When MgSiAs2 (Pna21, No. 33) is calculated with r²SCAN+D3(BJ), the formation energy is -0.41 eV atom⁻¹.
We ran DFT-PBEsol on InHgAsSe (R3m, No. 160) and found that its formation energy is -0.22 eV atom⁻¹.
When the La-Ir-Zn compound LaIrZn (P-6m2, No. 187) is calculated with PET-MAD-S 1.6 (machine-learned potential), the formation energy is -0.58 eV atom⁻¹.
We ran vdW-DF-cx on Mg2Os2P (magnesium osmium phosphide) (P4/mbm, No. 127) (remark: doubtful: it includes the strain energy of another functional's geometry) and found that its formation energy is -0.15 eV atom⁻¹.
When In3BP4 (P-4m2, No. 115) is calculated with optB86b-vdW (remark: doubtful: it includes the strain energy of another functional's geometry), the formation energy is 0.03 eV atom⁻¹.
When Nb2C (niobium carbide) (Pnnm, No. 58) is calculated with MACE-MPA-0 (machine-learned potential), the formation energy is -0.51 eV atom⁻¹. Experiment gives Nb2C (phase not stated) a formation enthalpy of -45.4 kcal/mol, or -0.656 eV/atom (298 K).
We ran PBEsol+D3(BJ) on TlCaO6Cl (P312, No. 149) (remark: doubtful: it includes the strain energy of another functional's geometry) and found that its formation energy is -0.62 eV atom⁻¹.
We ran hybrid DFT (HSE06) on BeCdZnMgSe4 (I-4, No. 82) and found that its formation energy is -0.97 eV atom⁻¹.
We ran hybrid DFT (HSE06) on the La-Al compound La3Al (Pm-3m, No. 221) (remark: doubtful: it includes the strain energy of another functional's geometry) and found that its formation energy is -0.20 eV atom⁻¹.
When the Ti-W compound Ti2W5 (R-3m, No. 166) is calculated with hybrid DFT (HSE06) (remark: doubtful: it includes the strain energy of another functional's geometry), the formation energy is -0.03 eV atom⁻¹.
When Au2Te2S (C2/m, No. 12) is calculated with hybrid DFT (HSE06), the formation energy is 0.01 eV atom⁻¹.
When the Fe-Cd-Ag compound FeCd2Ag (P4/mmm, No. 123) is calculated with hybrid DFT (HSE06) (remark: doubtful), the formation energy is 0.08 eV atom⁻¹.
We ran PET-OMat-S (machine-learned potential) on W3VC4 (tungsten vanadium carbide) (P-6m2, No. 187) and found that its formation energy is -0.20 eV atom⁻¹.
When Be4K4AsP3 (Imm2, No. 44) is calculated with SOGGA11, the formation energy is -0.44 eV atom⁻¹.
We ran DFT-PBEsol on BaAg2F8 (barium silver fluoride) (I422, No. 97) and found that its formation energy is -1.87 eV atom⁻¹.
When In2CO (R-3m) is calculated with hybrid DFT (HSE06), the formation energy is -0.02 eV atom⁻¹.
When LiAgAl2Se4 (lithium silver aluminum selenide) (I-42m, No. 121) is calculated with DFT-PBEsol, the formation energy is -0.80 eV atom⁻¹.
We ran DFT (LDA) on Ti4Sc4Si3Ge (I4mm, No. 107) (remark: doubtful: it includes the strain energy of another functional's geometry) and found that its formation energy is -0.74 eV atom⁻¹.
When ScIn2AuO6 (P-1) is calculated with DFT-PBEsol, the formation energy is -1.72 eV atom⁻¹.
We ran DFT (r2SCAN) on Lu2Ti2O7 (lutetium titanium oxide) (C2/m, No. 12) and found that its formation energy is -3.60 eV atom⁻¹.
We ran DFT-PBEsol on antiperovskite Sr3SnO (Pm-3m) and found that its formation energy is -1.58 eV atom⁻¹.
We ran vdW-DF2 on CsRbGa2S4 (cesium rubidium gallium sulfide) (C2, No. 5) and found that its formation energy is -1.17 eV atom⁻¹.
When Ba4AsCl5 (Immm) is calculated with r²SCAN+D3(BJ)-ATM, the formation energy is -2.59 eV atom⁻¹.
When SrGaAlS4 (strontium gallium aluminum sulfide) (P4/nbm, No. 125) is calculated with DFT-PBEsol, the formation energy is -1.34 eV atom⁻¹.